Simulation summary

Within LAK on r2SCAN geometries, heavily doped SiGe (F-43m) with 1.56% substitution of Si by V ([V] = 3.7×10²⁰ cm⁻³) (ordered alloy, neutral dopants in a periodic supercell, undoped r2SCAN lattice parameters, without SOC) (remark: the same calculation in HSE06 missed its lab check) is found to have a calculated band gap change of the undoped host at the same hole concentration in a jellium background of 0.007 eV, an optical effective mass for the same hole doping modelled by a uniform neutralising background instead of dopants of 0.314 mₑ and an unscreened plasma energy of the undoped host at the same hole concentration with a jellium background of 1.27 eV.
ZnTe (F-43m) with Al on 1.56% of the Zn sites (2.8×10²⁰ cm⁻³) (periodic array of neutral dopants, at the undoped r2SCAN+rVV10 lattice, no spin-orbit coupling) was studied in LAK on r2SCAN geometries (remark: the same calculation in HSE06 missed its lab check), where its calculated host band gap change from the same number of free electrons alone (jellium countercharge, no dopant atoms) equals -0.003 eV.
Within TASK on r2SCAN geometries, F-43m CdTe containing 2.3×10²⁰ cm⁻³ of I_Te defects (1.56% of Te sites) (periodically repeated neutral impurity, at the pure host's r2SCAN+rVV10 lattice constants, SOC not included) (remark: the same calculation in HSE06 missed its lab check) is found to have a calculated host band gap change from the same number of free electrons alone (jellium countercharge, no dopant atoms) of -0.016 eV, an upward shift of the absorption onset energy (pristine host, same electron density, uniform neutralising background) of 0.718 eV, an optical effective mass of the undoped host with the same number of electrons added in a jellium background of 0.296 mₑ and a bare plasma frequency ωp of the dopant-free host with equally many electrons in jellium of 1.02 eV.
Within LAK on r2SCAN geometries, CdTe (F-43m) with As on 3.12% of the Te sites (4.5×10²⁰ cm⁻³) (periodic array of neutral dopants, at the undoped r2SCAN+rVV10 lattice, no spin-orbit coupling) (remark: the same calculation in HSE06 missed its lab check) is found to have a calculated band gap change of the undoped host at the same hole concentration in a jellium background of 0.007 eV, an absorption-edge upshift ΔE (undoped host + jellium, same hole concentration p) of 0.257 eV, an optical effective mass for the same hole doping modelled by a uniform neutralising background instead of dopants of 0.622 mₑ and an unscreened plasma energy of the undoped host at the same hole concentration with a jellium background of 1.00 eV.
MgZnO₂ (Pmc21) with 12.5% of the Mg sites occupied by Al (2.6×10²¹ cm⁻³) (ordered alloy, neutral dopants in a periodic supercell, undoped r2SCAN lattice parameters, without SOC) was studied in TASK on r2SCAN geometries (remark: the same calculation in HSE06 missed its lab check), where its calculated host band gap change from the same number of free electrons alone (jellium countercharge, no dopant atoms) equals -0.184 eV, its upward shift of the absorption onset energy (pristine host, same electron density, uniform neutralising background) equals 1.350 eV, its optical effective mass of the undoped host with the same number of electrons added in a jellium background equals 0.593 mₑ and its bare plasma frequency ωp of the dopant-free host with equally many electrons in jellium equals 2.48 eV.
Within LAK on r2SCAN geometries, ZnTe (F-43m) with P on 3.12% of the Te sites (5.6×10²⁰ cm⁻³) (periodic array of neutral dopants, at the undoped r2SCAN+rVV10 lattice, no spin-orbit coupling) (remark: the same calculation in HSE06 missed its lab check) is found to have a calculated band gap change of the undoped host at the same hole concentration in a jellium background of 0.003 eV, an absorption-edge upshift ΔE (undoped host + jellium, same hole concentration p) of 0.293 eV, an optical effective mass for the same hole doping modelled by a uniform neutralising background instead of dopants of 0.530 mₑ and an unscreened plasma energy of the undoped host at the same hole concentration with a jellium background of 1.20 eV.
Within r2SCAN on r2SCAN+rVV10 geometries, 2H-MoS2 (P63/mmc) with As on 1.56% of the S sites (5.8×10²⁰ cm⁻³) (bulk layered crystal, periodic array of neutral dopants, at the undoped r2SCAN+rVV10 lattice, no spin-orbit coupling) (remark: the same calculation in HSE06 missed its lab check) is found to have a calculated band gap change of the undoped host at the same hole concentration in a jellium background of 0.007 eV, an optical effective mass for the same hole doping modelled by a uniform neutralising background instead of dopants of 0.848 mₑ and an unscreened plasma energy of the undoped host at the same hole concentration with a jellium background of 0.968 eV.